compound & symmetry & functional & computed band gap E$_{g}$ [eV] \\
\hline
Ni3Rh & Pm-3m & optPBE-vdW & 0.00 \\
LiCaBi & P63mc & HLE16 & 1.81 \\